Compound, Space group, Method, Result
KTlS, P3m1, HLE17, mean electron mass 0.38 electron masses
SnPb2SiO8, Immm, TM, volume 12.1 Å³ per atom
Pr2CuNi3B4, C222, r2SCAN+SOC, calculated band gap 0.00 eV
CsRb2Br3F6, No. 12, HSE06, mean electron mass 0.95 electron masses